Simulation summary

compound; space group; functional; remark; total magnetic moment per atom [μ_B/atom]; experiment
B1 GdN; -; r2SCAN+rVV10; -; 3.50; saturation moment per atom = 3.3 μB (0 K)
hexagonal Al1 Re6 Si5 Zr6; P-62c; r2SCAN; -; 0.00; -
trigonal Cs1 Nb2 O8 Rb2 Y1; P-3m1; r2SCAN; -; 0.00; -
Sc6Mg2O; Fm-3m; PBEsol; -; 0.00; -
MnFe4CoRh2; P4/nmm; r2SCAN; the magnetic order is undecided; 2.35; -
hexagonal Ge1 Ni3 Ta2; P6_3/mmc; r2SCAN; -; 0.50; -
Nd3Pt2Al7; R-3m; r2SCAN; 4f moments left out; 0.00; -
monoclinic Ni1 Te4 Ti2; C2/m; r2SCAN; -; 0.01; -
tetragonal Ca1 Ge1 N2; I-42d; r2SCAN; -; 0.00; -